1. clean β-Si$_{3}$N$_{4}$(10$\bar{1}$0) surface, surface Si atom (bonded to 3 N, and to N of the adsorbate; 0.4 Å above the adsorbate-free surface's top heavy atom; Si-N 1.69 to 1.82 Å, Si-adsorbate N 1.72 Å) beside reacted Hf(NMe2)4 (split into C6H17HfN3 (on N and Si), H (on N) and C2H6N (on Si)), surface coverage 0.76 nm⁻²: HSE06 ΔSCF on r2SCAN+rVV10 geometries (remark: its lab check passed, but had no case like this; other products may be lower) Si 2p3/2 binding energy (referenced to the vacuum level of the adsorbate-free surface, calibrated to one measured line) 108.03 eV, XPS chemical shift of Si 2p3/2 from the substrate component 0.59 eV
2. O interstitial near the SiO$_{2}$/4H-SiC(11$\bar{2}$0) interface, 1.4 Å into the 4H-SiC from interface 1, bonded to 2 Si at charge +2, bonded to 3 Si at charge -2: HSE06 (remark: one site in one model; one charge is only metastable; includes a wider rearrangement of the stack; the defect moves or rebonds away from this site; this method missed its lab check) E(0/-1) − E$_{V}$ in terms of the 4H-SiC valence band edge 3.74 eV, E$_{C}$ − E(0/-1) for 4H-SiC -0.60 eV, thermodynamic charge-state transition energy (0/-1) measured from the valence band top of amorphous SiO$_{2}$ 6.14 eV, depth of the (0/-1) defect level below the conduction band edge of amorphous SiO$_{2}$ 1.33 eV, E(0/-2) − E$_{V}$ in terms of the 4H-SiC valence band edge 3.50 eV, E$_{C}$ − E(0/-2) for 4H-SiC -0.36 eV
3. amorphous indium zinc oxide with an atomic In:Zn ratio of 1:1, O atom (bonded to 3 In at 2.01 to 2.10 Å), pristine structure from quench run 7: r2SCAN (remark: such values missed their lab check; a learned potential made the glass) ¹⁷O quadrupolar coupling constant C_Q 5.79 MHz, electric field gradient asymmetry parameter 0.36
4. polar o-Hf$_{0.5}$Zr$_{0.5}$O$_{2}$ with 12.5% of the cations replaced by Sc and 3.12% of the O sites left vacant as compensation, uniform switching with polar-spacer interchange, (001) film, ε$_{biax}$ = +2%, one quasirandom Hf$_{14}$Zr$_{14}$Sc$_{4}$O$_{62}$ cell: LDA (remark: not checked against measurements) barrier height for polarization switching 37.1 meV per formula unit, relative energy of the reversed state (initial state = 0, dopants not redistributed) 22.4 meV per formula unit, spontaneous polarisation along c, taken as half the switched charge 39.6 μC cm⁻²
5. amorphous gallium zinc oxide with an atomic Ga:Zn ratio of 5:1, O atom (bonded to 1 Ga and 2 Zn; 3.90 Å from the defect) at interstitial H (charge +1; as a hydroxyl; nearest metals Ga at 2.4 Å, Ga at 2.5 Å, Ga at 2.5 Å, Zn at 3.0 Å and Ga at 3.1 Å): r2SCAN (remark: such values missed their lab check; a learned potential made the glass) ¹⁷O quadrupolar coupling constant C_Q 4.91 MHz, electric field gradient asymmetry parameter 0.74
6. 4H-SiC, La atom occupying a Si lattice site, orientation-averaged, quasicubic silicon position in the 4H lattice, uncharged, 1 unpaired e⁻, defect conc. 1 x 10^20 cm^-3: PBEsol (partly with r2SCAN force constants) + T-matrix and Boltzmann transport (remark: the same calculation in r2SCAN missed its lab check; leaves out scattering by the defect's spin or reorientation; from a small supercell, whose images affect the defect strongly; the force constants are rough; sensitive to a small gap between the defect's levels) LTC at room temperature with the defect modelled solely by its mass difference ΔM 151 W/(m K), lattice thermal conductivity κ$_{L}$ at room temperature including only the force-constant perturbation of the defect 140 W/(m K)
7. amorphous indium gallium oxide with an atomic In:Ga ratio of 2:1, O atom (neighbours Ga at 1.80 Å (which has 4 O), In at 2.07 Å (5 O), In at 2.32 Å (5 O)), defect-free quenched configuration #3, spectral broadening 1 eV, measured ZnO peak used as the energy calibration standard: r2SCAN with a full core hole (remark: such values missed their lab check; a learned potential made the glass) rising-edge energy at 0.25 Mb in the O K-edge absorption spectrum 531.51 eV, center of mass of the O K-edge XAS spectrum between 528 and 548 eV 538.66 eV, location of the 1st of 4 maxima in the O K-edge absorption cross-section 533.3 eV, energy of the 2nd of 4 maxima in the oxygen K-edge X-ray absorption spectrum 537.3 eV, energy of the 3rd of 4 absorption maxima at the oxygen K edge 539.5 eV, O K-edge XAS peak position (4th of 4 peaks) 545.7 eV
8. aqueous reaction H4F2N2Si2 (SMILES F[Si]1(F)N[SiH2]N1) + H2O → SiF2(OH)(NHSiH2NH2), undissociated species, c = 1 mol/L, pure H2O as implicit solvent only: r2SCAN-D4/SMD//B3LYP-D4 (remark: checked against only a few measurements) ΔG$_{rxn}$ at 25 °C -105.7 kJ/mol
9. transition state in the aqueous cleavage of the Si-Si bond of SiH(OSiH3)(SiH3)-SiH3 (a cluster model of silicon's native oxide) by acid hydrolysis with H3O⁺, 3 further explicit waters, etchant at 1 mol/L, direct path with no adduct; at this point: Si-O forms, Si-Si breaks and 2 H transfers: ωB97M-V/SMD//B3LYP-D4 Wiberg bond order (WBO) of the silicon–silicon bond to the leaving group 0.25, q$_{IAO}$(central Si) 1.06 e, IAO atomic charge on the departing Si atom -0.12 e, Wiberg bond order (WBO) of the forming silicon–oxygen bond 0.50
10. adsorbate-free Rh(111), band of the antisymmetric C-H stretch of CH3 bonded to Si (6 modes per cell) at the reacting site after the step SiMe3(NMe2) → SiMe3* + NMe2*, 1.0 nm² surface cell: r2SCAN+rVV10 (remark: such values missed their lab check in r2SCAN+rVV10; the product may have lower forms) ν̃_harm of the band's lowest-wavenumber component 3032 cm^-1, harmonic wave number of the uppermost mode in the band 3078 cm^-1
11. tungsten-doped TiO$_{2}$ in the anatase (I41/amd) structure (W on 3.12% of Ti sites, 9.1×10²⁰ W atoms per cm³), neutral dopants on a regular lattice, r2SCAN cell of the dopant-free crystal, SOC off: r2SCAN (remark: not checked against measurements) calculated host bandgap before doping 2.548 eV
12. Pca2_1 HfO$_{2}$:(La,Y) with 3.12% La and 3.12% Y on the cation sublattice and 1.56% charge-compensating V_O on the O sublattice, unstressed, one Hf$_{30}$LaYO$_{63}$ SQS, uniform polarization inversion, polar → tetragonal → reversed polar: HSE06 on r2SCAN+rVV10 geometries (remark: the tetragonal structure is distorted) calculated band-gap energy (at the transition state) 5.57 eV
13. aqueous oxidation of the Ge-Ge bond of Ge(OGeH3)2(GeH3)-GeH3 (a cluster model of germanium under its native oxide) by peracetic acid, stepwise oxidation mechanism, 3 additional explicit waters, etchant concentration 1 mol/L: r2SCAN-D4/SMD//B3LYP-D4 (remark: this method missed its lab check; the change with temperature is unreliable; ωB97M-V's barriers for Ge and SiGe are far above those from measured etch rates) log10 of the reaction rate per bond in 1/s from the Eyring equation at 80 °C with 1 M etchant 2.4
14. amorphous multicomponent oxide with In, Ga and Zn cations in a mole ratio of 10:1:1, In atom (bonded to 5 O; 2.83 Å from the defect) at interstitial H (charge -1; as a hydroxyl; nearest metals In at 2.7 Å, In at 2.8 Å, In at 2.8 Å, In at 3.0 Å and In at 3.0 Å): HSE06 on r2SCAN geometries (remark: such values missed their lab check, which had only other elements; a learned potential made the glass; metals trap two of the electrons, and in HSE06 such forms are almost never as stable as charge +1; includes a lasting rearrangement of the glass) QCC C_Q for In-115 241 MHz
15. zinc-blende BN, B vacancy adjacent to a S atom occupying a N lattice site, Q = +1, S = 1/2, point group ~Cs: r2SCAN on HSE06 geometries (remark: may be spin-contaminated) total net spin on boron atoms 0.02 electrons, total net spin on nitrogen atoms 0.93 electrons, total net spin on sulfur atoms 0.05 electrons
16. sinoite (Si$_{2}$N$_{2}$O), interstitial H atom adjacent to the O vacancy, charge +1, atom: O with 2 Si at 1.62 Å, 3.2 Å from the defect: HSE06 ΔSCF on r2SCAN geometries (remark: such values missed their lab check; the H fills the vacancy) O 1s core-level shift (CLS) referenced to the ideal bulk crystal 0.67 eV